First-principles data

crystal  symmetry  system  functional  result
trigonal GeCSi₂O₈  P3  external pressure of 10 GPa  PBE  volume 12.5 Å³ per atom
monoclinic Pb₂ZrSnO₆  Cm  -  r2SCAN  formation energy -2.19 eV per atom